Mo2SSe3, sheet | LDA (remark: doubtful) | E_vac − E_VBM: 5.4 eV
CsRbO (F-43m), biaxial ε∥ = -1.5%, (001) plane | SevenNet-l3i5 (machine-learned potential) | volume per atom: 29 Å³ per atom
AlSb (P4/mmm), with the lattice vectors of GaSb | WC (remark: doubtful) | Fermi velocity averaged over the Fermi surface: 9.710 10⁵ m/s
HAlO2 (Pa-3), started as P213 | HSE06@PBE | theoretical band gap: 7.3 eV
MgHfInC (P-6m2) | rev-vdW-DF2 (remark: doubtful: it includes the strain energy of another functional's geometry) | E_f: -0.3 eV per atom
ThAsSe (P4/nmm) | SevenNet-l3i5 (machine-learned potential) | volume per atom: 25 Å³ per atom
AgAlSSe (R3m), biaxial ε∥ = +1.5%, (0001) plane | HSEsol | theoretical Eg^dir: 0.246 eV
CoCu (P-3m1) | MACE-MPA-0 (machine-learned potential) | minimum optical phonon frequency ω_min at the Γ point (imaginary modes negative): 83.69 1/cm
MgCd3S2Se2 (P3m1), on the lattice of MgZn3S2Se2 | PBEsol | average nearest-neighbor distance: 2.393 Å | mean Cd-site bond distance (CN = 4): 2.447 Å
Al2SeS (P-6m2), biaxial ε∥ = -1.5%, (0001) plane | HSE06 | theoretical Eg^dir: 3.076 eV
HfZr2TiO8 (Pm), -0.5% uniaxial strain along [001] | LDA | me*: 1.02 m_0
CdHgSSe (P3m1), +2% biaxial strain in the (0001) plane | LAK | volume per atom: 30 Å³ per atom